When a Zn atom (bonded to 4 O; 3.92 Å from the defect) at an O vacancy (charge 0; the missing O was bonded to 2 In and 1 Ga; nearest metals Ga at 1.1 Å, In at 2.0 Å, In at 3.0 Å, Zn at 3.2 Å and In at 3.6 Å) in amorphous InGaZnO4 quenched at 270 K/ps is calculated with HSE06 on r²SCAN geometries (remark: such values missed their lab check; a learned potential made the glass; includes a lasting rearrangement of the glass), the quadrupole coupling C_Q of ⁶⁷Zn is -13.4 MHz.